Calculated properties

compound & symmetry & functional & remark & result \\
\hline
Cu$_3$As$_4$O$_6$F$_6$ & Cm, No. 8 & HSE06 & - & largest unsigned sphere-projected magnetic moment among copper sites 0.83 μ_B \\
Ba$_2$CuZnMn$_2$F$_{14}$ & C2/c, No. 15 & HSE06 & - & largest unsigned sphere-projected magnetic moment among manganese sites 3.26 μ_B; largest unsigned sphere-projected magnetic moment among copper sites 0.82 μ_B \\
C$_{16}$H$_{28}$CuN$_4$O$_{14}$ & P$\bar{1}$, No. 2 & HSE06 & - & largest unsigned sphere-projected magnetic moment among copper sites 0.76 μ_B \\
erbium cobalt bromide (Er$_6$CoBr$_{10}$) & P$\bar{1}$, No. 2 & HSE06 & 4f moments left out & largest unsigned sphere-projected magnetic moment among cobalt sites 0.91 μ_B \\
potassium cobalt chloride (K$_2$CoCl$_4$) & P2$_1$/c, No. 14 & HSE06 & - & largest unsigned sphere-projected magnetic moment among cobalt sites 2.59 μ_B \\
SrMg2TcN4 & Pmn21 & HSE06 & - & largest unsigned sphere-projected magnetic moment among technetium sites 0.47 μ_B \\
silver gold fluoride (Ag$_3$AuF$_{12}$) & P$\bar{1}$, No. 2 & HSE06 & - & largest unsigned sphere-projected magnetic moment among silver sites 0.57 μ_B \\
manganese bromide (MnBr$_3$) & P$\bar{1}$, No. 2 & HSE06 & - & largest unsigned sphere-projected magnetic moment among manganese sites 3.93 μ_B \\